Calculated properties

orthorhombic TiMo2Si6 (space group C222); r2SCAN meta-GGA; net magnetic moment 0.0 μB/atom
orthorhombic Ti2ON2 (space group Cmc2_1); r2SCAN+rVV10; net magnetic moment 0.0 μB/atom
Tl2Ca3O6 (space group Pbam); r2SCAN meta-GGA; net magnetic moment 0.0 μB/atom
SrCaTi2O6 (space group Cmcm); r2SCAN meta-GGA; net magnetic moment 0.0 μB/atom
orthorhombic Pd3Sb (space group Pmma); r2SCAN meta-GGA; net magnetic moment 0.0 μB/atom
triclinic AgHf7O16 (space group P1); r2SCAN meta-GGA (remark: the magnetic order is undecided); net magnetic moment 0.0 μB/atom
orthorhombic V20PdSi4C7 (space group Cmm2); r2SCAN meta-GGA; net magnetic moment 0.0 μB/atom
monoclinic Rh7Ir3 (space group C2/m); DFT (PBEsol); net magnetic moment 0.0 μB/atom
NaTbO2 (space group R-3m); r2SCAN meta-GGA (remark: 4f moments left out); net magnetic moment 0.0 μB/atom
orthorhombic Ca3VN3 (space group Cmcm); r2SCANh; net magnetic moment 0.0 μB/atom
hexagonal Cr4ZnGaC2 (space group P-6m2); r2SCAN+rVV10; net magnetic moment 0.0 μB/atom
hexagonal Mn2Al5 (space group P6_3/mmc); r2SCAN meta-GGA; net magnetic moment 0.0 μB/atom
monoclinic TaMoO5 (space group C2/c); r2SCAN+U+rVV10; net magnetic moment 0.0 μB/atom
WIn15Sb8P8 (space group C2); r2SCAN+rVV10; net magnetic moment 0.0 μB/atom
Ca3Ir (space group Pnma); r2SCAN meta-GGA; net magnetic moment 0.0 μB/atom
CrB-type LaGa (space group Cmcm); r2SCAN+rVV10 (remark: the magnetic order is undecided); net magnetic moment 0.1 μB/atom
SrCd4Ge2 (space group Cmmm); r2SCAN meta-GGA; net magnetic moment 0.0 μB/atom
NbOBr3 (space group P-421m); r2SCAN+rVV10; net magnetic moment 0.0 μB/atom
tetragonal thallium monoselenide; r2SCAN+rVV10; net magnetic moment 0.0 μB/atom
tetragonal Sc5GaS4 (space group I4/m); r2SCAN+rVV10; net magnetic moment 0.0 μB/atom
hexagonal BaAl(BO3)F2 (barium aluminum borate difluoride) (space group P-62c); r2SCAN+rVV10; net magnetic moment 0.0 μB/atom
tetragonal LiPa3O8 (space group I4/mmm); HSE06 hybrid DFT; net magnetic moment 0.0 μB/atom
Ca7Ag16SnSe16 (space group P-3m1); r2SCANh; net magnetic moment 0.0 μB/atom
orthorhombic BiScSe3 (space group Pnma); r2SCANh; net magnetic moment 0.0 μB/atom
monoclinic Ba2Mg(PO4)2 (space group P2_1/c); r2SCAN meta-GGA; net magnetic moment 0.0 μB/atom
Ca10AlTi8TaSi10O50 (space group P-1); r2SCAN meta-GGA; net magnetic moment 0.0 μB/atom
tetragonal MgIn2SnAs4 (space group I-42m); r2SCAN+rVV10; net magnetic moment 0.0 μB/atom
tetragonal VO(SO4) (oxovanadium(IV) sulfate) (space group P4/nmm); HSE06 hybrid DFT (remark: the magnetic order is undecided); net magnetic moment 0.1 μB/atom
triclinic InSb2Se (space group P-1); r2SCAN+rVV10; net magnetic moment 0.0 μB/atom
orthorhombic Mn2Pt5Al (space group Cmmm); r2SCAN meta-GGA; net magnetic moment 1.1 μB/atom
orthorhombic ZnIn2GeN4 (space group Pmn2_1); r2SCAN meta-GGA; net magnetic moment 0.0 μB/atom
cubic NaPd3O4 (space group Pm-3n); r2SCAN meta-GGA; net magnetic moment 0.0 μB/atom